Cl-passivated Si(111) (one Cl per top-layer Si), one impact of a neutral 50 eV Ar atom, normal incidence, aimed 0.1 Å from the highest Si atom, on a line passing 0.10 Å from an Cl 2.1 Å above the top and 0.10 Å from an Si at the top, slab at 0 K, depths below the host's highest atom, negative above it; r2SCAN molecular dynamics (remark: one trajectory, not a mean); slab kinetic energy at 0.8 fs 0.00 eV; slab kinetic energy at 5 fs 0.00 eV; slab kinetic energy at 9.2 fs 0.01 eV; slab kinetic energy at 13.5 fs 0.32 eV; slab kinetic energy at 18.8 fs 11.16 eV; slab kinetic energy at 20.1 fs 18.20 eV